Computed values

Si-site Cl at the symmetric tilt grain boundary with (112) boundary plane and [1-10] tilt axis in C11b MoSi2, one impurity atom per 0.82 nm² by GGA-PBEsol (remark: not checked against measurements) => solute binding energy at the most stable site relative to a substitutional site in bulk MoSi2, negative if bound -1.06 eV